First-principles data

monoclinic HfO2 (P21/c, no. 14), complex of Ti substituting for Hf and Y substituting for Hf, charge 0, spin 1/2, about C1 symmetry, nucleus: O with 3 Hf at 2.05 to 2.13 Å, 2.72 Å from the atom with the most spin; hybrid DFT (HSE06) (remark: a lower, rearranged state exists); isotropic hyperfine interaction with the oxygen-17 nucleus: -4.45 MHz; ¹⁷O dipolar hyperfine coupling T (A∥ = a_iso + 2T): -4.58 MHz; ¹⁷O CQ: 0.80 MHz; EFG asymmetry parameter η: 0.64; Voronoi spin population of the atom: 0.025 electrons; local s-channel spin population (PAW-sphere projection): 0.001 electrons
theta-Al2O3, complex of N substituting for O and N substituting for O, charge +1, spin 1/2, on the O site with 3 Al at a mean 1.79 Å and the O site with 3 Al at a mean 1.79 Å, about C2h symmetry, nucleus: O with 3 Al at 1.75 to 1.89 Å, 2.98 Å from the atom with the most spin, mean of 4 alike; hybrid DFT (HSE06) (remark: this charge is never the stable one); isotropic hyperfine interaction with the oxygen-17 nucleus: -3.85 MHz; ¹⁷O dipolar hyperfine coupling T (A∥ = a_iso + 2T): -2.01 MHz; ¹⁷O CQ: 4.33 MHz; EFG asymmetry parameter η: 0.25; Voronoi spin population of the atom: 0.010 electrons; local s-channel spin population (PAW-sphere projection): 0.001 electrons
ordered Hf0.5Zr0.5O2 (Pc, no. 7), complex of N substituting for O and Sc substituting for Hf, polar orthorhombic phase, Hf and Zr in alternate (001) planes, charge +3, spin 1/2, on the O site with 2 Hf and 1 Zr at a mean 2.11 Å, about C1 symmetry, nucleus: O with 2 Hf at 2.10 to 2.35 Å and 2 Zr at 2.22 to 2.23 Å, 3.61 Å from the atom with the most spin; hybrid DFT (HSE06); isotropic hyperfine interaction with the oxygen-17 nucleus: -3.08 MHz; ¹⁷O dipolar hyperfine coupling T (A∥ = a_iso + 2T): -1.56 MHz; ¹⁷O CQ: 0.86 MHz; EFG asymmetry parameter η: 0.69; Voronoi spin population of the atom: 0.009 electrons; site-projected net spin of p character (PAW sphere): 0.007 electrons
monoclinic ZrO2 (P21/c, no. 14), complex of F substituting for O and N substituting for O, charge +1, spin 1/2, on the O site with 3 Zr at a mean 2.09 Å and the O site with 3 Zr at a mean 2.09 Å, about C1 symmetry, nucleus: O with 3 Zr at 2.05 to 2.19 Å, 2.8 Å from the atom with the most spin; DD-PBE0 on HSE06 geometries (remark: this charge is never the stable one); isotropic hyperfine interaction with the oxygen-17 nucleus: -9.35 MHz; ¹⁷O dipolar hyperfine coupling T (A∥ = a_iso + 2T): -5.35 MHz; ¹⁷O CQ: -0.72 MHz; Voronoi spin population of the atom: 0.032 electrons
β-Ga2O3 (C2/m), Cl on O's site next to N on O's site, charge +1, spin 1/2, on the O site with 3 Ga at a mean 1.91 Å and the O site with 3 Ga at a mean 1.87 Å, about C1 symmetry, nucleus: O with 3 Ga at 1.84 to 1.97 Å, 2.67 Å from the atom with the most spin; PBEsol on HSE06 geometries; isotropic hyperfine interaction with the oxygen-17 nucleus: -19.4 MHz; ¹⁷O dipolar hyperfine coupling T (A∥ = a_iso + 2T): -14.5 MHz; ¹⁷O CQ: 4.75 MHz; Voronoi spin population of the atom: 0.088 electrons
HfSiO4 (I41/amd), Al on Si's site next to a vacancy of O, charge 0, spin 1/2, about Cs symmetry, nucleus: O with 1 Al at 1.72 Å and 2 Hf at 2.11 to 2.13 Å, 1.72 Å from the atom with the most spin; r2SCAN on HSE06 geometries (remark: in a test radical the isotropic part was over 25% off the all-electron value); isotropic hyperfine interaction with the oxygen-17 nucleus: -38.0 MHz; ¹⁷O dipolar hyperfine coupling T (A∥ = a_iso + 2T): -8.46 MHz